* VRh (space group Cmmm, no. 65), -3% biaxial strain in (001), no Poisson relaxation: WC average DOS within approximately ±0.2 eV of the Fermi level 0.704 states/eV per atom, average band velocity magnitude at E_F 2.802 10⁵ m/s